{"formula": "RbAu₅", "sg": "P6/mmm", "xc": "r2SCAN+rVV10", "width of the energy window where the principal components of Re ε differ in sign [eV]": 0.33, "chroma": 8, "CIE L*": 77, "a* (redness/greenness)": -6, "b* value": 5, "minimum plasma frequency over polarization directions [eV]": 4.76}
{"formula": "Nb₂TcB₂", "sg": "P4/mbm", "xc": "isotropic Eliashberg theory in PBEsol", "isotropic Eliashberg Tc [K]": 2.2}
{"formula": "LaRh₃B₂", "sg": "P6/mmm", "xc": "time-dependent LDA", "TDDFT principal electron energy-loss peak position [eV]": 28.9}
{"formula": "B32 LiZn", "xc": "anisotropic Eliashberg theory in PBEsol", "superconducting critical temperature Tc (anisotropic Migdal–Eliashberg) [K]": 0.4}
{"formula": "Sc₃BeAl₃Ge₂", "sg": "P6̄2m", "xc": "linear response in PBEsol", "λep": 0.27}
{"formula": "CdSnAsP", "sg": "I212121", "xc": "r2SCAN+rVV10 with independent particles and r2SCAN+rVV10's gap, where absorption reaches 1 per μm", "absorption onset (α = 1 μm⁻¹) [eV]": 0.61}
{"formula": "MgNiPdSn₂", "sg": "P3m1", "xc": "DFT-r2SCAN", "mean atomic volume [Å^3/atom]": 18.5}
{"formula": "YAuZn", "sg": "Pnma", "xc": "DFT-PBEsol", "mean atomic volume [Å^3/atom]": 19.7}
{"formula": "La₃SbN", "sg": "Pm3̄m", "xc": "PBEsol with the coupling to phonons", "electronic specific heat coefficient γ [mJ/(mol K²)]": 21.06}
{"formula": "Ti5O9(OH)2", "sg": "C2", "xc": "DFT-r2SCAN", "mean atomic volume [Å^3/atom]": 10.5}
{"formula": "Tl₂ZnS₄", "sg": "I4̄", "xc": "r2SCAN+rVV10", "calculated energy band gap [eV]": 0.97}
{"formula": "Hf₆FeIn₂", "sg": "P6̄2m", "xc": "DFT-r2SCAN", "mean atomic volume [Å^3/atom]": 20.9}